Simulation summary

Compound  System  Method  Remark  Result
Ge dangling-bond defect (three Si nearest neighbors) near the interface of SiO2 with (001)-oriented relaxed Si0.75Ge0.25  0.6 Å into the Si0.75Ge0.25 from interface 2  DFT-r2SCAN  one site in one model; one charge is only metastable; the same calculation in HSE06 failed its lab check on Si and SiC  transition level above valence band of Si0.75Ge0.25 (+1/0) -0.61 eV
interstitial H defect in the near-interface region of a HfO2/SiO2/Si0.75Ge0.25(001) stack with the Si0.75Ge0.25 strained to match Si  6.6 Å into the Si0.75Ge0.25 from interface 4, the lower (001) face of Si0.75Ge0.25 against SiO2, bonded to 2 Si at charge +1, bonded to 1 Si at charge -1  DFT-HSE06  one site in one model; a metastable level; this method missed its lab check  transition level above valence band of Si0.75Ge0.25 (+1/0) 0.69 eV; transition level below conduction band of Si0.75Ge0.25 (+1/0) 0.23 eV; transition level above valence band of amorphous HfO2 (+1/0) 4.17 eV; transition level below conduction band of amorphous HfO2 (+1/0) 1.39 eV; transition level above valence band of amorphous SiO2 (+1/0) 4.73 eV; transition level below conduction band of amorphous SiO2 (+1/0) 2.74 eV
a Si vacancy near the interface of pseudomorphic Si0.75Ge0.25 on Si(001)  4.8 Å into the Si0.75Ge0.25 from interface 1, at a site bonded to 4 Si  TASK  one site in one model; one charge is only metastable; the defect moves or rebonds away from this site; the same calculation in HSE06 missed its lab check  transition level above valence band of Si0.75Ge0.25 (+2/+1) -0.29 eV